amorphous form of In₂O₃, O atom (bonded to 3 In; 3.37 Å from the defect) at an O vacancy holding two H (charge 0; as two H on metals; the missing O was bonded to 4 In; nearest metals In at 2.0 Å, In at 2.1 Å, In at 2.9 Å, In at 3.2 Å and In at 3.6 Å)
functional: r2SCAN
remark: such values missed their lab check; a learned potential made the glass; the structure isn't a minimum in HSE06
¹⁷O QCC (C_Q): 6.01 MHz
EFG tensor asymmetry: 0.27

Si substituting for Co at the coincidence interface of Si-terminated CoSi2(111) with Ta-terminated WC-type TaN(0001), one antisite atom per 0.86 nm², matched at 7:12 surface cells, rotated by 10.9°, TaN strained by -2.2% and -2.2%
functional: RPBE
remark: not checked against measurements; an idealized interface, with no sites tried inside the TaN
min E_seg vs. substitutional solute in bulk CoSi₂ (E_seg < 0: segregation favored): -0.45 eV

the gas-phase reaction Al(Me-amd)Cl2 → AlCl2 + Me-amd, Me-amd: N,N'-dimethylacetamidinate
functional: a collision-limit estimate on ωB97M-V//PBE0-D3(BJ) with Lindemann falloff
remark: not checked against measurements
common logarithm of an upper bound to k in s⁻¹ at 300 °C, N₂ bath gas at 100 Pa: -27.7

polar orthorhombic (Pca21) Hf₀.₅Zr₀.₅O₂ with Zn on 9.38% of the cation sites and compensating vacancies on 4.69% of the O sites, stress-free, one quasi-random Zr15Hf14Zn3O61 cell
functional: r²SCAN+rVV10
remark: linear only in small fields
mean static k value at fixed strain: 24.8
ε_a at fixed strain (static, long axis): 21.3
static dielectric tensor component ε_22 at constant strain: 24.9
static dielectric constant along the polar c axis at fixed strain: 28.3

Sn-substituted perovskite SrTiO₃ (7 Sn on Ti sites per 8 formula units), one quasi-random cell, stress-free, space group P-1, pseudocubic axes a ≤ b ≤ c
functional: PBEsol
remark: the same calculation in PBEsol on the r2SCAN+rVV10 structure missed its lab check
a-axis high-frequency permittivity ε_∞: 4.58
electronic dielectric constant ε_∞ along b: 4.59
ε_∞ along c: 4.60

gadolinium-doped Hf₀.₅Zr₀.₅O₂, antipolar orthorhombic phase (Pbca), 6.25% of cation sites doped, 1.56% of oxygen sites vacant as compensation, clamped to the polar phase's (001) plane at -2% biaxial strain, in its own lowest orientation, one quasi-random Hf15Zr15Gd2O63 cell
functional: PBEsol
remark: not checked against measurements
pseudocubic short-axis length: 4.951 Å
intermediate-length cell edge in the pseudocubic setting: 5.154 Å
length of the longest pseudocubic cell edge: 5.261 Å

Ru (P6₃/mmc), cleavage fracture on a (0001) plane decorated with Si_Ru substitutional defects, 3.95 Si per nm² or 1 per 4 primitive cells of the plane, neutral cell, cut between atomic planes 2.13 Å apart
functional: RPBE on rescaled r²SCAN geometries
remark: the same calculation in r2SCAN missed its lab check; may be of another magnetic state
change in relaxed work of separation per Si atom (bulk-to-surface segregation energy, negative if embrittling): -0.91 eV
relative change in relaxed cleavage energy compared with the pristine crystal: -11.6 %

intermediate in the aqueous cleavage of the Ge-Ge bond of Ge(GeH3)F2-GeH3 (a cluster model of germanium) by water, 3 further explicit waters, in pure water, direct path with no adduct; at this point: with the bond broken and a new group on the center
functional: ωB97M-V/SMD//B3LYP-D4
central Ge atomic charge (IAO): 1.44 e
IAO partial charge of the leaving germanium atom: -0.31 e
Ge-O WBO (newly formed bond): 0.79

reaction RhO(hfac)* → Rh(hfac)* + O* on Rh(111), hfac: hexafluoroacetylacetonate
functional: harmonic transition-state theory on optB88-vdW//rev-vdW-DF2
remark: the same calculation in rev-vdW-DF2 missed its lab check on barriers
log₁₀ of the forward rate constant k_f (s⁻¹) at 200 °C: 7.8
log₁₀ of the forward rate constant k_f (s⁻¹) at 300 °C: 8.8
log₁₀ of the forward rate constant k_f (s⁻¹) at 400 °C: 9.5
log10(k_rev/s⁻¹) at 300 °C, per site at unit coverages: 9.7

gas-phase dissociative electron attachment e⁻ + NbO(OMe) → Nb(OMe) + O⁻
functional: ωB97M-V//ωB97X-D3(BJ)
remark: not checked against measurements
E_th (thermochemical, 0 K): 5.94 eV

water-solvated HCl, singlet
functional: ωB97M-V/SMD//B3LYP-D4 with 12 explicit outer waters
remark: a species often fell apart among outer waters
total IAO charge of the explicit outer hydration shell: 0.17 e

the gas-phase dissociative electron attachment e⁻ + SnMe3(NEt2) → SnMe2(NEt2) + CH3⁻
functional: ωB97M-V//ωB97X-D3(BJ)
remark: not checked against measurements
E_th (thermochemical, 0 K): 2.82 eV